{"formula": "bare monoclinic ZrO2(-111)", "case": "recoil ejection of Zr from the surface, kick along the outward normal to the Zr atom, which has 6 Zr-O bonds to the surface and lies 0.90 Å below the highest atom, 1.33 nm² cell at 0 K", "xc": "DFT (r2SCAN)", "⟨d(Zr-O)⟩ to the surface before the kick [Å]": 2.15, "pre-recoil Bader charge QB of the Zr that receives the kick [e]": 2.62, "average net atomic charge (Bader) per O atom bonded to it before the recoil is applied [e]": -1.30}